formula; case; functional; remark; ¹¹⁵In Fermi contact hyperfine coupling [MHz]; smallest-magnitude principal value of the ¹¹⁵In hyperfine tensor [MHz]; ¹¹⁵In A-tensor principal value (middle by absolute value) [MHz]; ¹¹⁵In A-tensor principal value (largest by absolute value) [MHz]
amorphous InGaZnO4 (cooled at 270 K/ps); "In atom (neighbours O at 2.04, 2.07, 2.10, 2.19 and 2.45 Å; nearest metal Zn at 2.87 Å; 6.17 Å from the defect) at an O vacancy holding one H (charge 0; as H on metal; the missing O was bonded to 2 In and 1 Zn; nearest metals In at 2.0 Å, Zn at 2.1 Å, In at 2.6 Å, Ga at 3.2 Å and Ga at 3.3 Å)"; HSE06 on r2SCAN geometries; "not checked against measurements; a learned potential made the glass; it may ionize in a larger cell; this method's Ga and In couplings were 30 to 70% too small in two measured radicals; the isotropic part lacks core polarization; this form is never the stable one in HSE06"; 194; 191; 191; 200